Calculated properties

- LiNbO3-type manganese metatitanate: PBE+U mass per unit volume 4.49 g/cm^3; vs experiment: density = 4.68 g/cm³ (LiNbO3 structure (MnTiO3-II))
- ZrTiGe (P4/nmm), no spin: r2SCAN mass per unit volume 6.46 g/cm^3, cohesive energy 5.56 eV atom⁻¹, density of states at the Fermi level 0.81 per eV per atom
- YNaCs$_2$H$_6$ (Fm$\bar{3}$m): r2SCAN mass per unit volume 3.22 g/cm^3, decomposition energy (negative if stable) 64 meV atom⁻¹, cohesive energy 2.44 eV atom⁻¹
- AgMnF3 (Pnma): r²SCAN+U mass per unit volume 5.41 g/cm^3, decomposition energy (negative if stable) 19 meV atom⁻¹
- thallium monoiodide (F$\bar{4}$3m): PBE mass per unit volume 4.38 g/cm^3, decomposition energy (negative if stable) 81 meV atom⁻¹, cohesive energy 2.26 eV atom⁻¹; vs experiment: TlI (Cmcm): cohesive energy = 425 kJ/mol, or 2.2 eV per atom (heats of formation); TlI (phase not stated): density = 7.3 g/cm³ (one of two forms listed, form not named)
- Au$_5$K$_3$Si$_2$ (P$\bar{3}$m1): r2SCAN mass per unit volume 7.47 g/cm^3, decomposition energy (negative if stable) -2 meV atom⁻¹, cohesive energy 3.28 eV atom⁻¹, density of states at the Fermi level 0.12 per eV per atom
- SnNi$_3$P$_6$ (P2/m): r2SCAN mass per unit volume 5.32 g/cm^3, decomposition energy (negative if stable) 92 meV atom⁻¹, cohesive energy 4.05 eV atom⁻¹, density of states at the Fermi level 0.29 per eV per atom
- Sn$_2$Ti$_2$Ce$_2$N (I4/mmm): PBE mass per unit volume 6.90 g/cm^3, decomposition energy (negative if stable) 59 meV atom⁻¹, cohesive energy 5.27 eV atom⁻¹, density of states at the Fermi level 2.14 per eV per atom
- Fe$_8$Ta$_4$Y (P6/mmm): r2SCAN mass per unit volume 11.03 g/cm^3, decomposition energy (negative if stable) 28 meV atom⁻¹, cohesive energy 5.68 eV atom⁻¹, density of states at the Fermi level 0.62 per eV per atom
- Cd$_3$SbI$_3$ (Pmm2): r²SCAN+rVV10 mass per unit volume 5.12 g/cm^3, cohesive energy 2.05 eV atom⁻¹
- PtNa$_2$O$_3$ (Fddd): r2SCAN mass per unit volume 7.20 g/cm^3, decomposition energy (negative if stable) -107 meV atom⁻¹, cohesive energy 4.06 eV atom⁻¹
- KN3 (R-3m): r²SCAN+rVV10 mass per unit volume 1.71 g/cm^3, decomposition energy (negative if stable) 43 meV atom⁻¹, cohesive energy 4.03 eV atom⁻¹; vs experiment: KN3 (I4/mcm): density = 2.038 g/cm³
- AlBaSiN$_3$ (Cc): r2SCAN mass per unit volume 5.09 g/cm^3, decomposition energy (negative if stable) 67 meV atom⁻¹, cohesive energy 5.50 eV atom⁻¹
- GaKGe$_2$Se$_6$ (P1): r²SCAN+rVV10 mass per unit volume 4.45 g/cm^3, decomposition energy (negative if stable) -17 meV atom⁻¹, cohesive energy 3.49 eV atom⁻¹
- MoNa$_3$O$_3$N (Pmn2$_1$): PBE mass per unit volume 2.87 g/cm^3, decomposition energy (negative if stable) -51 meV atom⁻¹, cohesive energy 4.61 eV atom⁻¹
- FeCa$_2$O$_3$Br (P4/nmm): r²SCAN+U+rVV10 mass per unit volume 4.07 g/cm^3, decomposition energy (negative if stable) -5 meV atom⁻¹
- ZnMo3S4 (P1): r2SCAN mass per unit volume 5.62 g/cm^3, decomposition energy (negative if stable) 12 meV atom⁻¹, cohesive energy 4.56 eV atom⁻¹
- BiAgLi$_2$I$_6$ (C2): r²SCAN+rVV10 mass per unit volume 5.10 g/cm^3, cohesive energy 2.54 eV atom⁻¹
- CaIrN (P213): PBE mass per unit volume 8.99 g/cm^3, decomposition energy (negative if stable) 345 meV atom⁻¹, cohesive energy 5.04 eV atom⁻¹, density of states at the Fermi level 0.31 per eV per atom
- Ag$_2$Cs$_2$Te$_2$Cl (I4/mmm): r2SCAN mass per unit volume 5.40 g/cm^3, decomposition energy (negative if stable) 32 meV atom⁻¹, cohesive energy 2.85 eV atom⁻¹, density of states at the Fermi level 0.31 per eV per atom
- MoTa$_2$N (P6$_3$/mmc): PBE mass per unit volume 13.64 g/cm^3, decomposition energy (negative if stable) 261 meV atom⁻¹, cohesive energy 7.39 eV atom⁻¹, density of states at the Fermi level 0.81 per eV per atom
- Mn$_2$MgSr$_2$Sb$_2$O$_2$ (I4/mmm): r2SCAN mass per unit volume 5.42 g/cm^3, decomposition energy (negative if stable) 25 meV atom⁻¹, cohesive energy 4.18 eV atom⁻¹
- Ga$_2$BaSiS$_6$ (P1): PBE mass per unit volume 3.45 g/cm^3, decomposition energy (negative if stable) 7 meV atom⁻¹, cohesive energy 4.05 eV atom⁻¹; vs experiment: Ga2BaSiS6 (trigonal, R3): density = 3.622 g/cm³ (calculated from lattice parameters, X-ray)
- SrRaI$_4$ (P4/mmm): r²SCAN+rVV10 mass per unit volume 4.95 g/cm^3, cohesive energy 3.52 eV atom⁻¹
- Mn$_2$ZrB$_2$C (Cmmm): PBE mass per unit volume 6.49 g/cm^3, cohesive energy 6.20 eV atom⁻¹, density of states at the Fermi level 0.51 per eV per atom
- cobaltous chromate (I$\bar{4}$): r²SCAN+U mass per unit volume 2.42 g/cm^3, decomposition energy (negative if stable) 82 meV atom⁻¹; vs experiment: CoCrO4 (phase not stated): density = 4 g/cm³ (298 K)
- RuZrB (P$\bar{6}$2m): r2SCAN mass per unit volume 8.47 g/cm^3, cohesive energy 6.81 eV atom⁻¹, density of states at the Fermi level 0.28 per eV per atom
- FeCoK$_2$O$_4$ (P222$_1$): r²SCAN+U mass per unit volume 3.49 g/cm^3, decomposition energy (negative if stable) 11 meV atom⁻¹
- TaRhGe (Pnma): r2SCAN mass per unit volume 12.95 g/cm^3, decomposition energy (negative if stable) 27 meV atom⁻¹, cohesive energy 6.35 eV atom⁻¹, density of states at the Fermi level 0.17 per eV per atom
- arsenic (I4$_1$/amd): PBE mass per unit volume 6.14 g/cm^3, decomposition energy (negative if stable) 234 meV atom⁻¹, cohesive energy 2.73 eV atom⁻¹, density of states at the Fermi level 0.45 per eV per atom; vs experiment: As (R-3m): cohesive energy = 303 kJ/mol (atomisation enthalpy); As (grey, trigonal, R-3m): density = 5.73 g/cm³ (298 K)
- 2H-AlAuO$_2$ (P6$_3$/mmc): r²SCAN+rVV10 mass per unit volume 9.64 g/cm^3, decomposition energy (negative if stable) 19 meV atom⁻¹, cohesive energy 5.44 eV atom⁻¹
- CsK2P (Fm-3m): r²SCAN+rVV10 mass per unit volume 3.09 g/cm^3, decomposition energy (negative if stable) 1 meV atom⁻¹, cohesive energy 1.90 eV atom⁻¹